Computed values

K2VCl3F [Immm], (010) surface, 9.8 Å film by r²SCAN (remark: not the ground state) => surface energy γ 0.31 J/m2
Ir2ZnAl [P4/mmm], neutral Ir vacancy, 32-atom supercell by HSE12 => DOS within ~0.4 eV of EF 0.232 states/eV per atom
BaZrWN4 [P21/m], neutral Zr vacancy, vs. pure elements, 28 atoms/cell by HSE06 => defect formation energy 11.00 eV
Sr4O3F2 (010) [C2/m], d_slab = 5.4 Å by LDA => VBM depth below vacuum 2.91 eV
Hf2CrIn [P4/mmm] by GGA-PBEsol (remark: without LO-TO splitting) => top zone-centre optical mode 206 cm⁻¹
CoPt (101) [I41/amd], d_slab = 10.0 Å by r²SCAN => work function Φ 4.82 eV
SrMg2H6 [P4/mmm], Mg-site Au, 1 of 8 replaced by PBEsol+D3 (remark: doubtful: the moment doesn't fit the electron count, so bands are partly filled on this k-mesh) => calculated largest Eg near the Fermi energy 0.360 eV, calculated E_LUMO − E_HOMO 0.000 eV
Pd4AuCu, thin (110)-oriented layer, ~12 Å thick, outermost Au replaced by Cd by HSE06 => DOS within ~0.2 eV of EF 0.523 states/eV per atom